DFT results

Rh$_{4}$Bi$_{3}$PS$_{4}$ [R3] by WC (remark: doubtful: it includes the strain energy of another functional's geometry) -> ΔH$_{mix}$ relative to RhBiS (P213) and RhPS (P213) 70.34 meV per atom
Rh$_{4}$BiP$_{3}$S$_{4}$ [R3] by SCAN+rVV10 (remark: doubtful: it includes the strain energy of another functional's geometry) -> ΔH$_{mix}$ relative to RhBiS (P213) and RhPS (P213) 93.06 meV per atom